Simulation summary

Task: estimate the rev-vdW-DF2 result for the transition state for diffusion of N into the stepped Rh(211) surface (the most weakly bound atom of an adsorbed layer of 9.9 N atoms/nm² (7 per cell), with the others left on the surface, between its most stable site up to 2.15 Å deep and that 2.15 to 4.3 Å deep) (remark: a whole plane shifted sideways, so it may depend on the slab's size).
Answer: maximum host-atom displacement induced by all N atoms in the cell 1.01 Å and host-lattice strain energy per cell due to all N atoms 5.40 eV